GGA-PBE gives CdBeSSe [P3m1] ((0001) biaxial strain, ε = -3.6%) a computed smallest direct gap of 0.578 eV.
GGA-PBEsol predicts that Al3AsSb2 [P3m1] (-1.5% uniaxial strain along [0001]) has a mean atomic volume of 26.9 Å³ per atom.
GGA-PBEsol predicts that AlCuRu [F4̄3m] has a mean atomic volume of 14.7 Å³ per atom.
GGA-PBEsol gives TiSi3Ru4 [Im-3m] a S-wave velocity of the polycrystalline material of 4.024 km/s and a Θ_D (elastic) of 573.3 K.